vapor-phase exchange reaction [Cu(acac)2] + SiH$_{2}$I$_{2}$ → [Cu(acac)I] + SiH$_{2}$IOC(CH$_{3}$)(CHC(CH$_{3}$)(O)), acac: acetylacetonate / PW6B95-D3(BJ)//ωB97X-D3(BJ) (remark: not checked against measurements; part of the path wasn't followed, so the barrier may be higher) / transition-state enthalpy at 298 K (relative to the separated reactants, doublet path): 21.1 kJ/mol
gas-phase proton-transfer reaction Mo(CH$_{2}$CHCH$_{2}$)$_{4}$ + HCl → Mo(CH$_{2}$CHCH$_{2}$)$_{3}$Cl + CH$_{3}$CHCH$_{2}$ / PW6B95-D3(BJ)//ωB97X-D3(BJ) (remark: the same calculation in ωB97M-V missed its lab check on activation energies) / transition-state enthalpy at 298 K (relative to the separated reactants, singlet path, step 2 of 2): 65.4 kJ/mol
addition Ta((CH$_{3}$)$_{3}$CN)(N(CH$_{3}$)$_{2}$)3(g) + BCl$_{3}$(g) → Ta(BCl$_{2}$NC(CH$_{3}$)$_{3}$)(N(CH$_{3}$)$_{2}$)3Cl(g) / ωB97M-V//ωB97X-D3(BJ) (remark: not checked against measurements; a lower saddle may exist) / transition-state enthalpy at 298 K (relative to the separated reactants, singlet path, step 1 of 2): -11.4 kJ/mol
vapor-phase conversion of Co(CH$_{2}$CHCH$_{2}$)(CO)$_{3}$ and TiCl$_{4}$ into CoCl(CO)$_{3}$ and Ti(CH$_{2}$CHCH$_{2}$)Cl$_{3}$ by exchange of ligands / ωB97M-V//ωB97X-D3(BJ) (remark: not checked against measurements) / transition-state enthalpy at 298 K (relative to the separated reactants, triplet path, step 1 of 2): 86.3 kJ/mol
gas-phase reaction Cu(acac)2 + Al(C$_{2}$H$_{5}$)$_{3}$ → Cu(C$_{2}$H$_{5}$)(acac) + Al(C$_{2}$H$_{5}$)$_{2}$(acac), acac: acetylacetonate / PBE0-D3(BJ)//ωB97X-D3(BJ) (remark: not checked against measurements; a far lower saddle may exist) / transition-state enthalpy at 298 K (relative to the separated reactants, doublet path, step 2 of 2): -70.0 kJ/mol
the gas-phase protolysis W(OH)3Br2 + H2O → W(OH)4Br + HBr / ωB97M-V//ωB97X-D3(BJ) (remark: this method missed its lab check on activation energies; strong spin-orbit coupling is left out) / transition-state enthalpy at 298 K (relative to the separated reactants, doublet path, step 1 of 2): -14.6 kJ/mol
gas-phase reaction Si(OCH3)3(CH2CH2CH3) + cyclo[NHSiH2NHSiH2] → Si(OCH3)2(CH2CH2CH3)(NHSiH2NHSiH2OCH3), second reactant: a molecular model of a silazane ring of two Si; surface modeled: silicon nitride / PW6B95-D3(BJ)//ωB97X-D3(BJ) (remark: not checked against measurements; a structure keeps a stray imaginary mode; a lower saddle may exist) / transition-state enthalpy at 298 K (relative to the separated reactants, singlet path, step 1 of 2): 15.2 kJ/mol
gas-phase proton-transfer reaction Mo(CH$_{2}$CHCH$_{2}$)$_{4}$ + HI → Mo(CH$_{2}$CHCH$_{2}$)$_{3}$I + CH$_{3}$CHCH$_{2}$ / r²SCAN-D4//ωB97X-D3(BJ) (remark: the same calculation in ωB97M-V missed its lab check on activation energies) / transition-state enthalpy at 298 K (relative to the separated reactants, singlet path, step 1 of 2): 25.5 kJ/mol
metathesis reaction Ta(CH3O)5 + AlCl3 → Ta(CH3O)4Cl + Al(CH3O)Cl2 in the gas phase / PW6B95-D3(BJ)//ωB97X-D3(BJ) (remark: not checked against measurements) / transition-state enthalpy at 298 K (relative to the separated reactants, singlet path, step 1 of 2): -167.9 kJ/mol
formation of Hf(SiF$_{3}$)F$_{3}$ from HfF$_{4}$ and SiF$_{2}$ via gas-phase insertion / PW6B95-D3(BJ)//ωB97X-D3(BJ) (remark: the same calculation in ωB97M-V missed its lab check on activation energies; a lower saddle may exist; part of the path wasn't followed, so the barrier may be higher; a far lower saddle may exist) / transition-state enthalpy at 298 K (relative to the separated reactants, singlet path, step 2 of 2): -6.5 kJ/mol
reaction of RuCl2(CO)3 with N2H4 to form Ru(NH2NH)Cl(CO)3 and HCl in the gas phase / ωB97M-V//ωB97X-D3(BJ) (remark: this method missed its lab check on activation energies) / transition-state enthalpy at 298 K (relative to the separated reactants, singlet path, step 1 of 2): -34.3 kJ/mol
the gas-phase oxygen transfer IrH(PF3)3 + N2O → IrH(O)(PF3)3 + N2 / PW6B95-D3(BJ)//ωB97X-D3(BJ) (remark: the same calculation in ωB97M-V missed its lab check on activation energies; strong spin-orbit coupling is left out; a far lower saddle may exist) / transition-state enthalpy at 298 K (relative to the separated reactants, triplet path, step 2 of 2): 180.9 kJ/mol